Simulation summary

Compound	Space group	System	Method	Remark	Result
WO2	Fm-3m	-	r²SCAN+SOC	-	calculated band gap 0.0 eV
Cr3Co6InGa2	Immm	-	SevenNet-0 (machine-learned potential)	-	volume 12 Å³/atom
AgIrHfSc	No. 216	-	HSE06	-	bulk modulus 153 GPa
NiPdB₂	No. 31	-	PBEsol	-	elastic Debye temperature 496.2 K
TiTa₂B₆	No. 191	-	WC	-	formation energy -0.9 eV/atom
Hf₂TiZrO₈	No. 21	-	HSE06	-	calculated band gap 4.6 eV
Sn₂TeSe₆	No. 12	-	HSEsol	-	calculated band gap 0.5 eV
Sn₂PtFeNb₂	No. 122	(100) biaxial strain, ε = -1.5%	HSE06	-	lowest optical phonon at the zone centre (negative if imaginary) 99.55 cm⁻¹
HfSe₃	No. 11	-	r²SCAN+rVV10	-	calculated smallest direct gap 0.825 eV
GaAl4Sb5	Imm2	-	PBEsol	-	lowest optical phonon at the zone centre (negative if imaginary) 48.89 cm⁻¹; mean lattice thermal conductivity at 300 K 29.63 W/(m K); mean lattice thermal conductivity at 300 K with a single isotope of each element 30.09 W/(m K)
Zr₂GeN	No. 194	-	MS-PBEl	-	formation energy -1.2 eV/atom
B1 GaN	-	under uniaxial strain of +1% in the [001] direction	PBEsol	-	energy relative to the unstrained cell 0.674 meV/atom; uniaxial stress, positive in tension 2.342 GPa
ZnBeSe₂	No. 156	-	OFR2	-	calculated smallest direct gap 2.488 eV
SnCu₁₀Ge	No. 12	under an applied pressure of 3 GPa	SG4	-	density of states within about 0.4 eV of the Fermi level 0.287 states/eV per atom
C54 NbSi₂	No. 70	-	HSE06	without LO-TO splitting	highest zone-center phonon frequency 443 cm-1
PdTi₆Sb	No. 200	-	r²SCAN-L	doubtful: it includes the strain energy of another functional's geometry	formation energy -0.3 eV/atom